First-principles data

PBEsol run on Ta3Ni (space group Pm-3n), neutral Ni vacancy, 32-atom supercell finished: DOS within ~0.4 eV of EF = 1.001 states/eV per atom
PBEsol run on Sr2Ag3GaAl4 (space group P-4m2), Zr dopant on a Sr site, x_Zr = 25% finished: DOS within ~0.4 eV of EF = 0.433 states/eV per atom
MS-PBEl run on Pu2Pt2In (space group P4/mbm), Sn dopant on an In site, sublattice concentration 1/6 (remark: not the ground state) finished: DOS within ~0.4 eV of EF = 2.629 states/eV per atom, spin polarization near the Fermi level = 79.40 %, total spin moment per cell = 61.74 μ_B, largest single-site spin moment (m_max) = 5.049 μ_B
BEEF-vdW run on LaPt3Al2 (space group P6/mmm), Sn dopant on an Al site, sublattice concentration 1/12 finished: DOS within ~0.4 eV of EF = 0.417 states/eV per atom
PBEsol run on NbIrCo4 (space group F-43m) finished: DOS within ~0.4 eV of EF = 1.350 states/eV per atom, spin polarization near the Fermi level = -47.00 %, largest single-site spin moment (m_max) = 1.365 μ_B
PBEsol run on BaZnSn2 (space group C2/c), Au dopant on a Zn site, sublattice concentration 1/8 finished: DOS within ~0.4 eV of EF = 0.317 states/eV per atom
PBEsol run on Ti4Nb3 (space group P21/m), neutral antisite Ti on the Nb sublattice (site 1 of 3), 28-atom supercell finished: DOS within ~0.4 eV of EF = 1.586 states/eV per atom
r2SCAN run on Ir3Al4 (space group R-3m) finished: DOS within ~0.4 eV of EF = 0.377 states/eV per atom
OFR2 run on Ti4O5 (space group I4/m) finished: DOS within ~0.4 eV of EF = 0.486 states/eV per atom
HSE06 run on Sr6LiMgPd6 (space group C2/m) finished: DOS within ~0.4 eV of EF = 0.349 states/eV per atom, excess enthalpy over a mechanical mixture of Cmcm Sr3MgPd3 and Cmcm Sr3LiPd3 = -1.763 meV per atom
MS1 run on TiO (space group P-62m), Pt substituting for Ti (6-fold site), 1 in 18 finished: DOS within ~0.4 eV of EF = 0.235 states/eV per atom
BEEF-vdW run on SrAu10Zn2 (space group P-1) finished: DOS within ~0.4 eV of EF = 0.287 states/eV per atom